DFT results

With r2SCAN on r2SCAN+rVV10 geometries, we obtain for Fe dopant on the Ti sublattice at the (110)-plane 180° domain wall in tetragonal PbTiO3 (epitaxially strained to SrTiO3 (a and b fixed), charge state q = -1, defect at fractional coordinates (0.5, 0.5, 0.5) of the non-polar parent cell, one defect per 91 Å² of wall) (remark: not checked against measurements; uncorrected for its images' field, which can attract the wall) a binding energy to the wall (positive if they attract) of 0.027 eV and a size of its energy difference between the two domains of 0.000 eV.

With r2SCAN+rVV10, we obtain for Pb single atom + V_Te(top) + V_Te(bottom), same column, in free-standing 1H-MoTe2 monolayer (remark: this method missed its lab check) a binding energy (at its deepest site, against the free atom, positive if bound) of 3.08 eV, an energy relative to the free atom (at the transition state for passing through) of -1.97 eV, an energy relative to bulk Pb (at its deepest site) of 0.02 eV, an energy relative to bulk Pb (at the transition state for passing through) of 1.13 eV, an energy relative to an adatom on the pristine sheet (at its deepest site) of -1.95 eV and an energy relative to an adatom on the pristine sheet (at the transition state for passing through) of -0.84 eV.

Calculations on the AlH3* → AlH2* + H* step on a θ-CuAl2(101) slab with mixed Al/Cu termination with r2SCAN+rVV10//rev-vdW-DF2 (remark: this method puts whole depositions too far uphill) yield a reaction energy (each species adsorbed separately) of -0.24 eV.

With ωB97M-V//ωB97X-D3(BJ), we obtain for the gas-phase protolysis Ru(MeCp)2 + HCOOH → Ru(HCOO)(MeCp) + MeCpH (MeCpH: 1-methylcyclopentadiene) (remark: this method missed its lab check on transition metals' reaction enthalpies) a reaction enthalpy at 298 K of 193.3 kJ/mol, a Gibbs energy of reaction at 100 °C and 1 bar of 176.5 kJ/mol, a Gibbs energy of reaction at 200 °C and 1 bar of 172.3 kJ/mol, a Gibbs energy of reaction at 300 °C and 1 bar of 168.3 kJ/mol and a Gibbs energy of reaction at 400 °C and 1 bar of 164.3 kJ/mol.